Q: What does r2SCAN+rVV10 give for Bi₂Sn₄Se₇ (C2/m)?
A: The shear modulus is 20 GPa and the tensile modulus is 51 GPa.

Q: What does DFT (r2SCAN) give for the Nb₅GaB₂(112) surface (I4/mcm)?
A: The surface energy per unit area is 2.83 J/m2.